Computed values

Q: What does GGA-PBE give for the (010) surface plane of Sn2Sb2SeTe4 (Cm) (12.2 Å slab)?
A: The ionisation energy is 4.39 eV.

Task: estimate the GGA-PBE result for a (11-20)-cut slab of GaAlSbBi (≈9-Å-thick layer with the outermost Bi substituted by As, indices in the ordered crystal's lattice basis).
Answer: ionisation energy 4.70 eV

Q: What does HSEsol give for a substitutional Se impurity at the Br site in a sheet of MoAsBr (sublattice concentration 1/12) (remark: doubtful)?
A: The ionisation energy is 6.37 eV.

Q: What does GGA-PBE give for the (001) surface of YSc2N3 (Immm) (9.8 Å film)?
A: The ionisation energy is 3.60 eV.

Task: estimate the PBE0@PBE result for the (110) surface plane of KI (Pm-3m) (15.4 Å slab).
Answer: ionisation energy 6.12 eV
When KI (Fm-3m) is measured, the ionisation energy is 7.3 eV (photoemission threshold).

Task: estimate the PBEsol+D3(BJ) result for the (110) surface plane of zinc blende AlP (F-43m) (9.7 Å slab).
Answer: ionisation energy 5.93 eV

Task: estimate the GGA-PBE result for the (110) surface plane of SnHfS4 (Imma) (7.8 Å slab).
Answer: ionisation energy 6.21 eV

Q: What does GGA-PBEsol give for the (010) surface plane of RbCsSiBrI5 (Imm2) (15.9 Å slab)?
A: The ionisation energy is 5.59 eV.

Task: estimate the r²SCAN+SOC result for the (100) surface plane of PbSiGe2 (Pmn2_1) (8.4 Å slab).
Answer: ionisation energy 4.78 eV

Q: What does GGA-PBEsol give for the (11-20) surface plane of LiNbO3-type TaLiO3 (7.7 Å slab)?
A: The ionisation energy is 7.04 eV.

Task: estimate the LAK result for the (11-20) surface plane of RbAsF6 (R-3) (11.7 Å slab).
Answer: ionisation energy 9.98 eV

Q: What does GGA-PBE give for the (0001) surface plane of rh-In2O3 (9.8 Å slab)?
A: The ionisation energy is 6.42 eV.
In experiments on In2O3 (Ia-3), the ionisation energy is 8.15 eV.